Calculated properties

Hf2PbBaO6 (P4/mmm) | PBEsol | calculated band gap 3.41 eV